We ran r²SCAN with HSE06 band edges on the N_S defect in wurtz-stannite Ag₂CdGeS₄ (Wyckoff site 2a, x = 0, y = 0.38, z = 0.87) and found that its acceptor ionization energy (−/0) is 0.80 eV and its (−/0) thermodynamic transition level below the conduction band edge is 0.95 eV. When the F_S defect in Cu₂CdGeTeS₃ (Cm, no. 8) (Wyckoff site 2a, x = 0.88, y = 0, z = 0.73) is calculated with r²SCAN with HSE06 band edges, the (−/+) thermodynamic transition level above the valence band edge is 0.64 eV and the (−/+) thermodynamic transition level below the conduction band edge is 0.57 eV. We ran r²SCAN with HSE06 band edges on the N_O defect in Bi₂GeO₅ (Cmc2₁, no. 36) (Wyckoff site 4a, x = 0, y = 0.42, z = 0.77) and found that its (0/+) thermodynamic transition level above the valence band edge is 0.69 eV, its donor ionization energy (0/+) is 3.07 eV, its acceptor ionization energy (−/0) is 1.30 eV and its (−/0) thermodynamic transition level below the conduction band edge is 2.46 eV. When the V_Cd defect in MgCdGe₂As₄ (I4̄, no. 82) is calculated with r²SCAN+rVV10 with HSE06 band edges (remark: further charges may be stable), the (−/2+) thermodynamic transition level above the valence band edge is 0.09 eV, the (−/2+) thermodynamic transition level below the conduction band edge is 1.03 eV, the (2−/−) thermodynamic transition level above the valence band edge is 0.24 eV and the (2−/−) thermodynamic transition level below the conduction band edge is 0.87 eV. We ran r²SCAN with HSE06 band edges on the Mo_As defect in Ca₂BiO₂(AsO₄) (Cmc2₁, no. 36) and found that its (0/+) thermodynamic transition level above the valence band edge is 2.99 eV, its donor ionization energy (0/+) is 1.54 eV, its acceptor ionization energy (−/0) is 3.75 eV and its (−/0) thermodynamic transition level below the conduction band edge is 0.78 eV. When interstitial O in SrV2O6 (C2/m) is calculated with HSE06 (remark: The perfect crystal gains by a distortion that a defect or a carrier set off in another calculation, so it is probably unstable at 0 K, and these numbers are for the undistorted form), the (0/+) thermodynamic transition level above the valence band edge is 1.61 eV, the donor ionization energy (0/+) is 2.38 eV, the (2−/0) thermodynamic transition level above the valence band edge is 2.87 eV and the (2−/0) thermodynamic transition level below the conduction band edge is 1.13 eV. We ran HSE06 on the V_Y defect in yttrium oxyfluoride (Pnma, no. 62) (remark: further charges may be stable) and found that its (+/2+) thermodynamic transition level above the valence band edge is 1.18 eV, its (+/2+) thermodynamic transition level below the conduction band edge is 5.47 eV, its (0/+) thermodynamic transition level above the valence band edge is 1.38 eV, its donor ionization energy (0/+) is 5.28 eV, its (3−/0) thermodynamic transition level above the valence band edge is 1.95 eV and its (3−/0) thermodynamic transition level below the conduction band edge is 4.71 eV. When the Hᵢ defect in Ba₃HfF₁₀ (Cmcm, no. 63) is calculated with DD-RSH-CAM, the (−/+) thermodynamic transition level above the valence band edge is 8.65 eV and the (−/+) thermodynamic transition level below the conduction band edge is 3.91 eV. When interstitial H in Ca2Hf7O16 (R-3) is calculated with r²SCAN with HSE06 band edges (remark: further charges may be stable), the (−/+) thermodynamic transition level above the valence band edge is 3.40 eV and the (−/+) thermodynamic transition level below the conduction band edge is 2.58 eV. We ran PBE0 on Nb on Zr's site next to a vacancy of Zr in monoclinic ZrO2 (P21/c) (remark: the host may rearrange around Nb_Zr–v_Zr(+1); the host may rearrange around Nb_Zr–v_Zr(0)) and found that its (0/+) thermodynamic transition level above the valence band edge is 1.98 eV. When the Ga_Sb–Be_Ga complex in cubic gallium antimonide is calculated with HSE06, the (3−/−) thermodynamic transition level above the valence band edge is 0.68 eV and the (3−/−) thermodynamic transition level below the conduction band edge is 0.08 eV. We ran r²SCAN with HSE06 band edges on the Sr_Ag defect in Ag₃NSeO₃ (R3c, no. 161) and found that its (0/+) thermodynamic transition level above the valence band edge is 1.77 eV and its donor ionization energy (0/+) is 0.08 eV.